DFT results

Crystal & Method & Remark & Result \\
\hline
amorphous W$_{0.59}$Mo$_{0.33}$Ta$_{0.08}$ & DFT (r2SCAN) & a learned potential made the glass; some cells are partly ordered & density 15.5 g/cm³ \\
amorphous Ga$_{0.75}$Mg$_{0.25}$O$_{1.38}$ & r2SCAN+rVV10 & a learned potential made the glass & density 4.667 g/cm³; Young's modulus 105.381 GPa; mean coordination of the cations 4.488; mean bond length 1.921 Å; formation energy -2.199 eV/atom \\